Task: estimate the DFT-r2SCAN result for FeAlGe in I4mm.
Answer: density 6.57 g cm⁻³, decomposition energy ΔEd (compound minus competing phases) 122 meV/atom, cohesive energy per atom 4.09 eV atom⁻¹ and density of states at the Fermi energy 0.23 per eV per atom

Q: What does r²SCAN+rVV10 give for TlTe₃ in Im3̄m?
A: The plasma frequency along the a axis is 7.23 eV, the b-axis plasma frequency is 7.23 eV, the ħω_p,c is 7.23 eV and the ωp (maximum over directions) is 7.23 eV.